Simulation summary

HSE12 run on ordered Rb₀.₈K₀.₂I [Immm, No. 71], neutral V_I (site 3 of 3), 30-atom cell finished: calculated largest energy gap near the Fermi level = 3.858 eV, calculated HOMO-LUMO energy gap ΔE_HL = 0.496 eV, net μ_spin per cell = 1 Bohr magnetons, largest on-site spin moment = 0.025 Bohr magnetons